Calculated properties

MgPdSe2 [P42/mmc], (104) surface by DFT (r2SCAN) (remark: perhaps lowered by a distortion) -> surface energy σ 0.63 J m⁻²